Pd in place of one Si atom 0.3 Å below the Ni/Si-terminated NiSi(111) surface, axes b < a < c, Pd relaxes off the site
functional: RPBE on rescaled rev-vdW-DF2 geometries
remark: the same calculation in rev-vdW-DF2 missed its lab check on pure metals
energy to replace one silicon atom with palladium using the elemental solids as reservoirs: 0.42 eV
E_segr from a like site at 4.9 Å depth to this site (negative if exothermic): -0.79 eV

substitutional Zn at a lattice site 2.2 Å below the stepped Ir(211) surface
functional: BEEF-vdW on rescaled rev-vdW-DF2 geometries
remark: the same calculation in rev-vdW-DF2 missed its lab check on pure metals
energy to replace one iridium atom with zinc using the elemental solids as reservoirs: -0.43 eV
E_segr from a like site at 4.6 Å depth to this site (negative if exothermic): -0.51 eV

Zr substituting for one Si atom in the outermost atomic layer of Si-terminated CoSi2(111)
functional: BEEF-vdW on rescaled rev-vdW-DF2 geometries
remark: the same calculation in rev-vdW-DF2 missed its lab check on pure metals; the thin clean slab is slightly more stable with its upper planes slid
energy to replace one silicon atom with zirconium using the elemental solids as reservoirs: 0.06 eV
E_segr from a like site at 6.1 Å depth to this site (negative if exothermic): -0.48 eV

Ti in place of one Co atom in the top plane of the ferromagnetic Co(0001) surface
functional: BEEF-vdW on rescaled rev-vdW-DF2 geometries
remark: the same calculation in rev-vdW-DF2 missed its lab check on pure metals
substitution energy of Ti for Co relative to solid Ti and ferromagnetic bulk Co: -0.61 eV
E_segr from a like site at 4.0 Å depth to this site (negative if exothermic): -0.10 eV

one Pd-for-Si substitution 3.1 Å deep in C54-type TiSi2(111) with Si termination, axes chosen so that a < b < c
functional: r2SCAN+rVV10 on rescaled rev-vdW-DF2 geometries
remark: the same calculation in rev-vdW-DF2 missed its lab check on pure metals; the clean surface is partly reconstructed
energy to replace one silicon atom with palladium using the elemental solids as reservoirs: 0.42 eV
E_segr from a like site at 4.4 Å depth to this site (negative if exothermic): -0.32 eV

Si_Al defect 2.5 Å beneath the Al/Sc-terminated (111) surface of Al3Sc
functional: rev-vdW-DF2
remark: this method missed its lab check on pure metals
energy to replace one aluminum atom with silicon using the elemental solids as reservoirs: -0.04 eV
E_segr from a like site at 4.9 Å depth to this site (negative if exothermic): -0.14 eV

Ti in place of one Ni atom 3.8 Å below the Ni-terminated δ-Ni2Si(100) surface, axes b < a < c
functional: r2SCAN+rVV10 on rescaled rev-vdW-DF2 geometries
remark: the same calculation in rev-vdW-DF2 missed its lab check on pure metals; the clean slab may be magnetic
substitution energy of Ti for Ni relative to solid Ti and ferromagnetic bulk Ni: 0.66 eV

Br in place of one Al atom in the top plane of the Al-terminated Al3Ta(110) surface, Br relaxes off the site
functional: RPBE on rescaled rev-vdW-DF2 geometries
remark: the same calculation in rev-vdW-DF2 missed its lab check on pure metals
energy to replace one aluminum atom with bromine, referred to gaseous HBr less half a molecule of H2 and to solid aluminum: 0.02 eV
E_segr from a like site at 5.3 Å depth to this site (negative if exothermic): -4.27 eV

substitutional Al at a lattice site 3.9 Å below the stepped Ru(10-15) surface
functional: RPBE on rescaled rev-vdW-DF2 geometries
remark: the same calculation in rev-vdW-DF2 missed its lab check on pure metals
energy to replace one ruthenium atom with aluminum using the elemental solids as reservoirs: -0.78 eV

one platinum atom incorporated on the titanium sublattice of Al3Ti at 1.3 Å below the aluminum-terminated (110) face
functional: rev-vdW-DF2
remark: this method missed its lab check on pure metals
energy to replace one titanium atom with platinum using the elemental solids as reservoirs: -0.24 eV
E_segr from a like site at 4.0 Å depth to this site (negative if exothermic): 0.12 eV

one nitrogen atom incorporated on the tantalum sublattice of TaSi2 at 1.2 Å below the silicon-terminated (10-12) face, N shifts off the site during geometry optimization
functional: BEEF-vdW on rescaled rev-vdW-DF2 geometries
remark: the same calculation in rev-vdW-DF2 missed its lab check on pure metals
substitution energy E_sub with NH3 gas minus 3/2 H2 as the N reservoir and solid Ta as the Ta reservoir: 3.40 eV
E_segr from a like site at 4.2 Å depth to this site (negative if exothermic): -1.75 eV

P in place of one Al atom 2.1 Å below the Al/Ru-terminated RuAl(110) surface
functional: RPBE on rescaled rev-vdW-DF2 geometries
remark: the same calculation in rev-vdW-DF2 missed its lab check on pure metals
substitution energy E_sub with PH3 gas minus 3/2 H2 as the P reservoir and solid Al as the Al reservoir: 0.05 eV
E_segr from a like site at 4.2 Å depth to this site (negative if exothermic): -0.01 eV